[HSE] O-vacancy defect with NH added, near the a-HfO2/a-In2O3 heterointerface, 1.0 Å into the amorphous HfO2 from interface 1 (remark: one site in one model; shallow levels aren't counted; the passivant doesn't stay bonded at the defect; its depth differs with its charge): equilibrium trap charge state with E_F at E_v of a-In2O3 = 4 e, equilibrium charge state at E_F = E_C in a-In2O3 = 0.00 e